First-principles data

compound; symmetry; system; theory; result
Sc2GeTe; R3m, rhombohedral; -; HSE06; volume 23.5 Å³/atom
BaMg2N2; P-3m1; -; HSE06; computed smallest direct gap 2.304 eV
Al2CO; R-3m; +2.25% biaxial strain in the (10-10) plane, other dimensions held; PBEsol; computed band gap 0.33 eV
CaNbB4; P6/mmm, hexagonal; -; r2SCAN; resistivity times mean free path, ρλ (along c) 19.22 10⁻¹⁶ Ω m²